Relaxed structures from a DFT study of Cu on Al's site at the P core of the 30° Shockley partial in AlP (F-43m)

They can include metastable forms and reference structures, such as a clean host or a free molecule. Learned potentials proposed many of the starting structures, and made any amorphous part.

The defect in the dipole's cell (Al287CuP288, net moment 2 μB), relaxed in r2SCAN:
576
Lattice="20.7067 -18.9869 0.9243 19.6401 18.9869 -0.847 0 0 15.4947" pbc="T T T"
P 12.066 9.079 -0.361
Al 27.742 9.878 -0.308
P 16.601 5.922 -0.198
P 23.321 5.913 -0.168
Al 18.841 6.702 -0.167
Al 25.547 6.706 -0.222
P 18.815 9.071 -0.182
P 25.52 9.071 -0.229
Al 14.317 9.862 -0.248
Al 21.052 9.856 -0.178
P 14.344 12.241 -0.228
Al 16.596 13.026 -0.154
Al 23.284 13.011 -0.175
P 21.16 2.752 -0.086
Al 23.385 3.546 -0.11
Al 16.665 3.555 -0.132
P 21.052 12.223 -0.145
P 16.659 15.4 -0.07
P 23.3 15.372 -0.102
Al 14.685 0.404 0.034
Al 21.277 0.384 0.032
Al 18.914 16.204 -0.047
P 12.526 -0.435 0.114
Al 25.946 -2.767 0.224
Al 12.54 -2.807 0.263
P 28.294 -6.712 0.374
Al 10.353 -6.057 0.446
P 30.559 -3.478 0.368
Al 30.538 -5.88 0.462
P 10.381 -3.733 0.452
P 8.099 -6.759 0.567
Al 5.877 -2.809 0.662
Al 32.831 -2.739 0.784
P 5.993 -0.476 0.866
P 39.803 -0.407 1.021
Al 3.848 0.388 0.957
Al 37.589 0.398 1.075
P 33.015 -0.372 1.154
P 4.116 2.754 1.178
Al 6.418 3.465 1.307
P 6.433 5.872 1.35
Al 33.33 3.63 1.41
P 9.178 -0.515 1.546
P 33.355 5.987 1.45
Al 8.68 6.669 1.511
P 11.03 2.728 1.617
P 31.099 2.927 1.585
Al 28.881 6.767 1.598
P 28.87 9.122 1.613
Al 10.94 9.889 1.555
Al 13.262 3.547 1.723
P 13.218 5.921 1.65
P 26.673 5.929 1.708
Al 15.463 6.705 1.726
P 15.449 9.08 1.701
Al 24.404 9.86 1.717
P 24.399 12.225 1.746
P 17.797 2.76 1.827
P 24.509 2.756 1.832
Al 20.03 3.545 1.839
Al 26.723 3.561 1.767
P 19.967 5.914 1.778
Al 22.2 6.702 1.768
P 22.172 9.07 1.756
Al 17.694 9.863 1.753
P 17.709 12.236 1.785
Al 19.95 13.027 1.801
P 29.029 -0.416 1.897
Al 11.303 0.386 1.949
Al 24.641 0.388 1.946
P 20 15.399 1.883
Al 22.241 16.205 1.864
P 15.717 -0.396 2.025
P 22.423 -0.41 1.973
Al 17.938 0.394 1.982
P 18.097 -16.215 2.122
Al 20.338 -15.421 2.09
P 20.326 -3.562 2.103
Al 15.843 -2.765 2.128
Al 22.56 -2.778 2.11
Al 31.091 0.648 2.094
P 20.396 -13.047 2.167
Al 22.643 -12.265 2.182
Al 15.946 -12.23 2.221
P 15.943 -9.864 2.245
P 22.659 -9.888 2.205
Al 18.177 -9.083 2.204
P 18.151 -6.714 2.185
P 24.895 -6.729 2.22
Al 20.386 -5.932 2.172
P 13.626 -3.564 2.22
P 27.098 -3.56 2.197
Al 29.34 -2.75 2.242
Al 24.906 -9.107 2.251
Al 13.67 -5.933 2.262
Al 27.138 -5.936 2.288
Al 9.184 -2.812 2.273
P 29.409 -9.92 2.386
Al 11.467 -9.097 2.372
P 11.451 -6.738 2.402
P 31.667 -6.702 2.428
Al 6.983 -5.963 2.515
Al 33.928 -5.944 2.625
P 6.987 -3.611 2.563
Cu 7.265 0.394 2.601
P 33.982 -3.567 2.705
Al 36.256 -2.786 2.798
P 2.744 -0.412 2.878
Al 0.543 0.4 2.919
P 36.467 -0.416 2.993
Al 34.264 0.379 3.076
P 7.596 2.632 3.221
P 34.402 2.764 3.309
Al 32.242 6.757 3.407
Al 9.802 3.463 3.492
Al 30.016 3.694 3.546
P 9.832 5.865 3.471
P 29.995 6.036 3.53
P 12.07 9.084 3.514
Al 12.066 6.694 3.566
Al 25.552 6.717 3.649
P 25.527 9.083 3.644
Al 14.318 9.869 3.627
Al 27.751 9.892 3.563
P 14.339 12.249 3.649
P 14.405 2.757 3.698
P 27.847 2.765 3.697
Al 16.651 3.542 3.746
P 16.596 5.914 3.677
P 23.327 5.918 3.704
Al 18.837 6.701 3.708
P 18.818 9.073 3.691
Al 21.057 9.865 3.696
P 21.069 12.238 3.727
Al 16.591 13.028 3.723
Al 23.304 13.039 3.695
Al 27.943 0.384 3.847
P 21.164 2.755 3.785
Al 23.386 3.549 3.762
P 16.644 15.402 3.812
P 23.361 15.411 3.769
Al 18.895 16.204 3.83
P 19.087 -0.405 3.912
P 25.736 -0.412 3.913
Al 14.516 0.394 3.922
Al 21.302 0.387 3.899
P 21.44 -16.213 4.021
Al 23.702 -15.433 4.037
Al 19.2 -2.772 4.032
P 12.256 -0.4 4.02
Al 16.989 -15.417 4.072
P 23.759 -13.054 4.119
P 17.044 -13.042 4.144
Al 19.282 -12.253 4.11
P 19.292 -9.878 4.138
Al 21.533 -9.095 4.137
P 21.513 -6.722 4.117
Al 17.031 -5.93 4.124
Al 23.755 -5.942 4.143
P 16.976 -3.562 4.06
P 23.699 -3.57 4.068
Al 12.472 -2.762 4.136
Al 25.936 -2.775 4.104
Al 26.016 -12.277 4.185
P 26.038 -9.892 4.199
Al 14.828 -9.085 4.193
P 14.805 -6.72 4.182
P 28.297 -6.706 4.247
P 30.57 -3.472 4.239
P 12.602 -9.877 4.278
Al 28.286 -9.099 4.299
Al 10.297 -5.892 4.314
Al 30.543 -5.878 4.334
P 10.235 -3.487 4.307
P 8.094 -6.733 4.438
Al 5.949 -2.716 4.523
Al 32.86 -2.765 4.643
P 6.206 -0.351 4.566
Al 3.972 0.387 4.782
Al 31.1 0.649 4.84
P 39.746 -0.407 4.906
P 33.167 -0.422 5.026
Al 37.54 0.4 4.968
P 4.133 2.766 5.038
Al 6.421 3.526 5.074
P 6.434 5.913 5.202
Al 33.348 3.631 5.27
P 33.361 5.987 5.326
Al 8.687 6.682 5.369
Al 10.942 9.895 5.428
P 10.992 2.693 5.512
P 31.13 2.908 5.452
P 13.207 5.902 5.528
Al 28.878 6.773 5.482
P 28.869 9.127 5.487
Al 13.243 3.522 5.609
Al 26.717 3.564 5.622
P 26.67 5.932 5.58
Al 15.455 6.696 5.6
Al 22.201 6.702 5.64
P 15.447 9.072 5.572
P 22.172 9.07 5.629
Al 17.693 9.86 5.625
Al 24.403 9.859 5.589
P 24.393 12.224 5.621
P 17.802 2.759 5.697
P 24.504 2.756 5.704
Al 20.034 3.545 5.711
P 19.969 5.914 5.65
P 17.711 12.233 5.655
Al 19.953 13.029 5.67
P 20.006 15.401 5.747
Al 22.245 16.215 5.715
P 15.73 -0.403 5.829
P 29.17 -0.364 5.775
Al 17.947 0.393 5.821
Al 24.621 0.389 5.835
P 22.408 -0.412 5.858
P 18.083 -16.213 5.997
Al 20.326 -15.417 5.963
P 20.392 -13.043 6.041
Al 20.386 -5.933 6.049
P 13.626 -3.574 6.046
P 20.324 -3.563 5.983
Al 15.843 -2.77 5.981
Al 22.557 -2.779 5.987
Al 11.218 0.379 6.046
Al 22.638 -12.256 6.051
Al 15.95 -12.228 6.095
P 15.945 -9.863 6.124
P 22.659 -9.88 6.078
Al 18.178 -9.083 6.08
Al 24.907 -9.099 6.124
P 18.151 -6.714 6.065
P 24.901 -6.72 6.093
Al 13.674 -5.941 6.116
P 27.118 -3.543 6.069
Al 29.363 -2.717 6.111
Al 11.467 -9.1 6.211
P 11.451 -6.741 6.198
Al 27.146 -5.924 6.161
P 29.412 -9.911 6.258
P 31.667 -6.697 6.303
Al 6.973 -5.965 6.389
Al 9.188 -2.876 6.381
Al 33.925 -5.938 6.506
P 6.963 -3.605 6.453
P 33.971 -3.558 6.599
Al 36.242 -2.776 6.682
P 2.757 -0.396 6.681
Al 7.081 0.413 6.655
Al 0.551 0.404 6.754
P 36.415 -0.402 6.899
Al 34.205 0.43 7.005
P 9.186 -0.571 7.062
P 7.504 2.745 7.063
P 34.397 2.795 7.194
P 9.812 5.867 7.344
Al 32.236 6.766 7.279
Al 9.795 3.472 7.371
Al 30.004 3.638 7.399
P 30.003 5.997 7.395
Al 12.058 6.69 7.439
P 12.067 9.081 7.386
Al 27.74 9.881 7.435
P 16.602 5.923 7.55
Al 25.548 6.706 7.524
P 25.52 9.072 7.517
Al 14.318 9.863 7.499
P 14.345 12.242 7.52
P 14.433 2.758 7.569
P 27.825 2.784 7.563
Al 23.385 3.546 7.637
Al 16.667 3.555 7.617
P 23.321 5.914 7.579
Al 18.842 6.704 7.581
P 18.817 9.074 7.565
Al 21.054 9.861 7.569
P 21.056 12.231 7.601
Al 16.596 13.027 7.593
Al 23.288 13.023 7.569
P 23.308 15.391 7.642
Al 27.988 0.425 7.671
P 21.16 2.752 7.661
P 16.658 15.401 7.678
Al 18.912 16.206 7.7
P 19.051 -0.402 7.79
P 25.777 -0.401 7.768
Al 14.685 0.402 7.778
Al 21.277 0.383 7.778
P 21.442 -16.21 7.886
Al 23.7 -15.419 7.889
P 16.958 -3.556 7.933
P 23.708 -3.564 7.94
Al 19.187 -2.77 7.905
P 12.523 -0.442 7.855
Al 16.991 -15.411 7.953
P 17.046 -13.038 8.02
P 23.757 -13.045 7.986
Al 19.283 -12.25 7.986
P 19.295 -9.877 8.013
Al 21.536 -9.094 8.013
P 21.518 -6.72 7.991
Al 17.021 -5.926 7.998
Al 23.759 -5.937 8.016
Al 12.548 -2.815 8.006
Al 25.946 -2.767 7.971
Al 26.013 -12.274 8.052
P 12.583 -9.856 8.149
P 26.037 -9.89 8.073
Al 14.818 -9.08 8.067
P 14.789 -6.712 8.057
P 28.295 -6.707 8.122
P 30.559 -3.475 8.116
Al 28.286 -9.1 8.172
Al 10.356 -6.069 8.183
Al 30.54 -5.878 8.209
P 10.388 -3.746 8.178
P 8.097 -6.752 8.304
Al 5.883 -2.783 8.412
Al 32.832 -2.737 8.532
P 5.933 -0.404 8.549
Al 3.775 0.423 8.672
P 39.797 -0.405 8.772
Al 37.584 0.399 8.826
P 33.017 -0.371 8.904
P 4.088 2.781 8.916
Al 6.369 3.543 8.984
P 6.421 5.92 9.084
Al 33.331 3.63 9.158
P 33.355 5.988 9.198
P 9.243 -0.588 9.34
P 31.099 2.927 9.332
Al 8.682 6.679 9.251
Al 28.882 6.766 9.343
Al 10.941 9.891 9.302
P 11.03 2.715 9.358
P 13.215 5.917 9.397
P 15.448 9.078 9.448
P 28.87 9.121 9.355
Al 13.267 3.544 9.471
Al 26.723 3.56 9.514
P 19.967 5.914 9.525
P 26.673 5.929 9.455
Al 15.462 6.704 9.474
Al 22.2 6.702 9.515
P 22.172 9.071 9.503
Al 17.694 9.863 9.5
Al 24.403 9.86 9.463
P 17.709 12.237 9.532
P 24.397 12.226 9.49
Al 19.951 13.028 9.548
P 29.029 -0.415 9.644
P 17.799 2.759 9.575
P 24.509 2.755 9.579
Al 20.032 3.545 9.587
P 20.002 15.401 9.63
Al 22.242 16.205 9.607
P 22.422 -0.411 9.72
Al 11.351 0.383 9.712
Al 17.941 0.393 9.728
Al 24.641 0.388 9.693
Al 20.333 -15.417 9.836
P 15.72 -0.399 9.768
Al 31.091 0.648 9.844
P 18.093 -16.214 9.87
P 20.394 -13.044 9.916
Al 22.64 -12.259 9.928
P 18.151 -6.714 9.933
Al 20.387 -5.932 9.92
P 20.326 -3.562 9.85
P 27.098 -3.558 9.945
Al 15.847 -2.767 9.874
Al 22.56 -2.779 9.858
Al 15.947 -12.23 9.969
P 15.943 -9.864 9.993
P 22.658 -9.884 9.954
Al 18.178 -9.084 9.951
Al 24.904 -9.102 9.999
P 24.894 -6.725 9.969
Al 13.674 -5.94 10.007
Al 27.138 -5.934 10.036
P 13.631 -3.57 9.964
Al 9.22 -2.892 10.032
Al 29.34 -2.749 9.99
P 29.409 -9.914 10.133
Al 11.469 -9.103 10.116
P 11.453 -6.745 10.143
P 31.668 -6.7 10.175
Al 6.982 -5.974 10.256
P 6.994 -3.612 10.301
Al 33.928 -5.944 10.372
Al 7.235 0.393 10.367
P 33.983 -3.566 10.453
Al 36.256 -2.786 10.547
P 2.745 -0.407 10.622
P 36.469 -0.416 10.746
Al 0.538 0.401 10.67
Al 34.265 0.38 10.827
P 7.544 2.712 10.909
P 34.402 2.766 11.058
Al 9.825 3.455 11.235
P 9.819 5.854 11.216
Al 32.242 6.758 11.155
Al 30.016 3.695 11.293
P 29.994 6.037 11.276
Al 12.062 6.687 11.314
P 12.066 9.078 11.261
Al 27.752 9.884 11.307
P 14.407 2.754 11.446
P 27.847 2.765 11.444
P 16.595 5.914 11.424
Al 25.552 6.715 11.396
P 18.817 9.072 11.438
P 25.526 9.081 11.389
Al 14.316 9.865 11.375
Al 21.056 9.863 11.443
P 14.338 12.246 11.397
Al 23.303 13.029 11.444
P 21.164 2.754 11.532
Al 16.654 3.542 11.493
Al 23.386 3.548 11.509
P 23.327 5.917 11.451
Al 18.837 6.7 11.456
P 21.067 12.235 11.474
Al 16.59 13.027 11.471
P 23.357 15.403 11.514
Al 21.303 0.387 11.646
Al 27.943 0.384 11.594
P 16.645 15.401 11.559
Al 18.898 16.203 11.579
P 19.087 -0.405 11.659
P 25.736 -0.412 11.661
Al 14.535 0.392 11.672
P 21.434 -16.212 11.769
Al 16.99 -15.416 11.822
Al 23.688 -15.421 11.786
P 16.976 -3.562 11.808
P 23.698 -3.57 11.817
Al 19.201 -2.773 11.779
P 12.281 -0.41 11.774
P 17.044 -13.041 11.893
P 23.755 -13.047 11.87
Al 19.282 -12.252 11.861
Al 26.008 -12.269 11.939
P 19.292 -9.878 11.887
P 26.036 -9.887 11.949
Al 14.828 -9.085 11.941
Al 21.533 -9.096 11.888
P 14.804 -6.721 11.931
P 21.513 -6.722 11.866
Al 17.031 -5.93 11.872
Al 23.755 -5.943 11.893
Al 12.487 -2.774 11.886
Al 25.936 -2.775 11.852
P 12.601 -9.876 12.026
Al 28.286 -9.098 12.048
P 28.297 -6.706 11.995
P 30.57 -3.472 11.986
Al 10.306 -5.916 12.065
Al 30.543 -5.878 12.082
P 10.256 -3.516 12.066
P 8.096 -6.742 12.179
Al 5.959 -2.79 12.288
Al 32.86 -2.765 12.391
P 6.223 -0.419 12.386
Al 3.966 0.384 12.524
Al 31.099 0.65 12.587
P 39.757 -0.409 12.663
Al 37.547 0.4 12.721
P 33.166 -0.422 12.775
P 4.124 2.756 12.781
Al 6.394 3.521 12.859
P 6.432 5.903 12.949
Al 33.348 3.631 13.018
P 33.36 5.988 13.075
Al 8.686 6.675 13.123
P 31.13 2.908 13.2
Al 28.878 6.773 13.23
P 28.868 9.126 13.235
Al 10.941 9.891 13.176
P 10.987 2.688 13.258
P 13.204 5.9 13.275
P 26.67 5.932 13.327
Al 15.454 6.694 13.347
P 15.445 9.071 13.32
Al 24.402 9.853 13.337
P 17.803 2.759 13.445
Al 13.243 3.521 13.355
Al 26.716 3.564 13.369
P 19.968 5.913 13.397
Al 22.201 6.699 13.387
P 22.17 9.067 13.376
Al 17.691 9.858 13.372
P 17.711 12.232 13.402
P 24.392 12.216 13.369
Al 19.953 13.026 13.419
P 29.17 -0.364 13.522
P 24.504 2.756 13.452
Al 20.035 3.544 13.458
P 20.008 15.399 13.494
Al 22.251 16.207 13.47
P 15.737 -0.404 13.582
P 22.408 -0.412 13.606
Al 17.951 0.393 13.571
Al 24.621 0.388 13.583
P 18.086 -16.214 13.747
Al 20.329 -15.419 13.718
P 20.324 -3.563 13.732
Al 15.845 -2.771 13.732
Al 22.557 -2.779 13.735
P 20.393 -13.045 13.791
Al 22.639 -12.258 13.809
Al 15.949 -12.228 13.844
P 22.66 -9.883 13.829
Al 18.177 -9.083 13.828
P 18.15 -6.713 13.813
P 24.901 -6.724 13.844
Al 20.385 -5.933 13.797
P 13.629 -3.575 13.803
P 27.117 -3.544 13.816
Al 11.233 0.371 13.79
P 15.943 -9.862 13.873
Al 24.908 -9.104 13.88
Al 13.675 -5.942 13.867
Al 27.146 -5.925 13.91
Al 29.362 -2.717 13.858
P 29.41 -9.917 14.005
Al 11.467 -9.101 13.963
P 11.452 -6.743 13.957
P 31.666 -6.7 14.05
Al 6.98 -5.995 14.141
Al 9.197 -2.893 14.13
P 6.979 -3.645 14.21
Al 33.924 -5.94 14.253
P 33.971 -3.559 14.346
Al 36.243 -2.777 14.429
P 2.797 -0.406 14.442
Al 0.578 0.398 14.509
Al 7.113 0.38 14.489
P 36.416 -0.403 14.647
P 9.222 -0.591 14.776
Al 34.206 0.43 14.753
P 7.507 2.724 14.814
P 34.397 2.794 14.942
Al 32.235 6.766 15.028
Al 9.796 3.464 15.129
Al 30.003 3.639 15.147
P 9.81 5.862 15.093
P 30.001 5.998 15.143
Al 12.056 6.688 15.188
P 14.431 2.761 15.316
P 27.824 2.784 15.31
Al 27.988 0.426 15.419
P 19.051 -0.402 15.54
P 25.777 -0.401 15.516
P 21.452 -16.216 15.637
Al 16.992 -15.412 15.701
Al 23.714 -15.437 15.661
P 23.764 -13.059 15.738
Al 19.283 -12.251 15.736
P 21.518 -6.721 15.739
Al 17.02 -5.925 15.747
P 16.958 -3.555 15.684
P 23.707 -3.564 15.688
Al 19.186 -2.77 15.654
P 17.046 -13.039 15.768
Al 26.023 -12.299 15.82
P 19.295 -9.878 15.76
P 26.04 -9.908 15.824
Al 14.817 -9.079 15.816
Al 21.535 -9.094 15.762
P 14.788 -6.711 15.808
Al 23.759 -5.938 15.764
P 12.582 -9.855 15.901
Al 28.285 -9.106 15.922
